DFT results

| Crystal | Symmetry | Functional | Calculated band gap [eV] |
|---|---|---|---|
| monoclinic ZrMoSe4 | C2/m | DFT-HSE06 | 0.00 |